r2SCAN predicts that Na2LiPaS4 (space group P2/m) has an electron mass parallel to the b-axis of 4.2 m₀ and a conduction-band effective mass along the [101] axis of 10 m₀.
r2SCAN+rVV10 gives orthorhombic BaHoAuTe3 (space group Cmcm) a me*[100] of 0.33 m₀, a c-axis electron effective mass of 1.2 m₀ and an electron mass parallel to the b-axis of 1.7 m₀.
r2SCAN+rVV10 gives triclinic C16H26B2N2O8 (space group P1) an electron effective mass at 4° from the a axis of 10 m₀.
r2SCAN+U gives orthorhombic CoF2 (space group Pbcn) a c-axis electron effective mass of 22 m₀ and a me*[100] of 34 m₀.
r2SCAN gives triclinic ScAl2B28 (space group P1) an electron effective mass me* at 26° to [111] of 0.63 m₀, a conduction-band effective mass along the [10−1] axis of 0.85 m₀ and a conduction-band effective mass at 14° to the b direction of 1.0 m₀.
r2SCAN+U gives rhombohedral Na3Tl3CoF8 (space group R-3m) a mn* parallel to the (001) plane of 0.28 m₀ and a c-axis electron effective mass of 3.2 m₀.
r2SCAN+rVV10 predicts that monoclinic Cs4CuSb2Cl12 (space group C2/m) has an electron mass parallel to the b-axis of 0.67 m₀, an electron effective mass me* at 8° to [101] of 2.0 m₀ and an electron effective mass me* at 8° to [10−1] of 11 m₀.
r2SCAN predicts that trigonal Ba3Sc2UO9 (space group P-3m1) has a c-axis electron effective mass of 27 m₀.